DFT results

crystal  space group  system  method  result
Rb<sub>4</sub>SeTe  No. 166  -  DFT-r2SCAN  heat of formation -1.2 eV/atom
Ag<sub>5</sub>Hf  No. 123  +2% (001) biaxial strain  HSEsol  cell volume per atom 18 A^3/atom
InNa<sub>3</sub>P<sub>2</sub>O<sub>8</sub>  No. 12  -  r2SCAN+D3(BJ)-ATM  electron band mass 0.52 mₑ
SnSTe  No. 12  +0.8% (100) biaxial strain  r2SCAN+rVV10  unit cell dimension a 13.24 Å; length of lattice vector b 3.899 Å; lattice parameter c 6.770 Å; mass density 5.317 g/cm^3; average distance from each atom to its closest neighbor 2.717 Å; shortest Sn–neighbor distance in the first coordination shell 2.624 Å
Cu<sub>2</sub>LuLaO<sub>2</sub>Se<sub>2</sub>  No. 99  -2% (100) biaxial strain  MACE-MPA-0 (machine-learned potential)  cell volume per atom 17 A^3/atom
Pd<sub>3</sub>Te<sub>2</sub>  No. 155  -  DFT-r2SCAN  near-Fermi-level density of states (DOS, window half-width ≈ 0.4 eV) 0.353 states/eV per atom
Nb<sub>5</sub>TaZr<sub>2</sub>S<sub>12</sub>  No. 1  -  LC-ωPBE  cell volume per atom 21 A^3/atom
TiHf<sub>2</sub>Se<sub>3</sub>Te<sub>3</sub>  No. 156  2 GPa  WC  near-Fermi-level density of states (DOS, window half-width ≈ 0.2 eV) 0.309 states/eV per atom
NaAg4I5  I4/mmm  -  DFT-PBEsol  lowest q = 0 optical phonon frequency ν<sub>opt</sub> (minus sign if imaginary) 18.57 1/cm; mean electronic dielectric constant ε<sub>∞</sub> 7.115; directionally averaged long-wavelength refractive index 2.667
GaAgSe<sub>2</sub>O<sub>8</sub>  No. 12  -3% biaxial (001) strain at constant perpendicular cell length  HSEsol  computed bandgap 3.2 eV
MnK<sub>2</sub>Cl<sub>4</sub>Br<sub>2</sub>  No. 139  -  MN15-L  computed bandgap 0.5 eV
NbWAl  Imma  -  DFT-r2SCAN  unit cell dimension a 5.171 Å; length of lattice vector b 5.170 Å; lattice parameter c 7.423 Å; mass density 10.17 g/cm^3; average distance from each atom to its closest neighbor 2.733 Å; mean bond length at the W site for 6-fold coordination 2.598 Å